TaMoS4 (Pbcm) was studied in r2SCAN, where its bulk modulus equals 41 GPa. trirutile MnSb2O6 was studied in r2SCAN, where its bulk modulus equals 192 GPa. NaCaMgZrCo3Si3 (P4/nmm) was studied in r2SCAN, where its bulk modulus equals 45 GPa. RbLi11TaSb3S16 (P-1) was studied in PBEsol, where its bulk modulus equals 24 GPa. W4Y5LaSb2O24 (P2, #3) was studied in PBEsol, where its bulk modulus equals 131 GPa. Within r2SCAN, 2H-AlAuO2 (P6_3/mmc, #194) is found to have a bulk modulus of 195 GPa. MgAl2SnN4 (Pc) was studied in r2SCAN, where its bulk modulus equals 170 GPa. Within r2SCAN+rVV10, Hf3N4 (C2/m) is found to have a bulk modulus of 213 GPa. When Hf3N4 (phase not stated) is measured, the bulk modulus is 227 GPa. Ti2AsSe2 (R-3m) was studied in r2SCAN, where its bulk modulus equals 38 GPa. YGe (Pnma, #62) was studied in r2SCAN, where its bulk modulus equals 86 GPa. Within r2SCAN, Mo12Mg7Rb2O32 (R-3m, #166) is found to have a bulk modulus of 135 GPa. Within r2SCAN, NaCu2Ta4O12 (Immm) is found to have a bulk modulus of 190 GPa.